Simulation summary

vdW-DF2 gives InMe3 adsorbed on Co(0001), with a full layer of H in fcc hollows (coverage 1.19 per nm², intact) (remark: not checked against measurements) an adsorption energy (negative if bound) of -0.53 eV.